Simulation summary

formula & space group & system & method & result & lab value \\
\hline
NiAs-type vanadium monophosphide(10-10) slab & P6$_3$/mmc & slab thickness = 5.3 Å & DFT-PBEsol & computed band gap 0.00 eV & - \\
Ge$_9$Sn$_2$C & Cm & - & DFT-PBEsol & density of states within about 0.4 eV of the Fermi level 0.080 states/eV per atom & - \\
B1 barium monosulfide(110) slab & - & slab thickness = 11.4 Å & PET-OMat-S (machine-learned potential) & surface energy 0.66 J/m2 & - \\
GaAs (gallium monoarsenide) & - & (110) facet, slab thickness = 10.2 Å & DFT-PBE & ionization energy 4.94 eV & ionisation energy = 5.47 eV (single crystal, (110) face, cleaved surface, photoelectric yield spectra) \\